DFT results

crystal; symmetry; case; method; remark; result; experiment
MoMnCdAl9; P-6m2; -; LAK; -; "density of states within about 0.4 eV of the Fermi level 0.409 states/eV per atom; spin polarisation near the Fermi level -15.88 %; largest spin moment on one atom 2.898 μB"; -
RuWO5; P4/nmm; -; PBEsol; -; calculated band gap 0.0 eV; -
zirconium platinum selenide (ZrPt₂Se₆); P3̄m1; -1% uniaxial strain along [1-100]; GFN1-xTB (tight binding); doubtful: it relaxed to a cell whose proportions differ from the given one's by over 8%; "density of states within about 0.2 eV of the Fermi level 0.538 states/eV per atom; energy relative to the unstrained cell -1.220 meV/atom; uniaxial stress, positive in tension -1.341 GPa"; -
ordered In₀.₂₅Al₀.₇₅Sb; Amm2; -1% uniaxial strain along [001]; PBE; -; "hole mass (harmonic mean over directions) 0.119 m_e; energy relative to the unstrained cell 0.474 meV/atom; uniaxial stress, positive in tension -0.472 GPa"; -
CaCu5-type LaNi₅; -; at 16 GPa; vdW-DF; -; density of states within about 0.2 eV of the Fermi level 1.205 states/eV per atom; -
lithium manganese nitride (Li₂MnN₂); P3̄m1; +1.5% uniaxial strain along [1-100]; r2SCAN; -; magnetic moment 0.6 μB/atom; -
rock-salt BrNa; -; -; PBEsol; -; static dielectric constant 7; static permittivity 6.44 (298 K, at 1.6 kHz)
Hf3Zr3Al6C10; P3m1; -; PW91; -; density of states within about 0.4 eV of the Fermi level 0.091 states/eV per atom; -
vanadium telluride (VTe₂); -; nanosheet, on the lattice of MoTe2; PBEsol; without LO-TO splitting; highest zone-center phonon 306 cm-1; -
strontium platinum oxide (Sr₄PtO₆); R3̄c; +2% uniaxial strain along [1-100], other dimensions held; PBEsol; -; calculated band gap 2.2 eV; -
GeHg₂O₅Sn; P3m1; -; r2SCAN+D3(BJ); -; "lattice constant a 3.054 Å; lattice constant c 16.17 Å; density 8.549 g/cm³; mean distance to the nearest neighbour 2.148 Å; shortest distance from O to its first shell of neighbours 1.976 Å; longest distance from O to its first shell of neighbours 2.415 Å"; -
Ni₅Ga₃Pb₂ intermetallic; Cmcm; -; PBE; -; largest spin moment on one atom 0.000 μB; -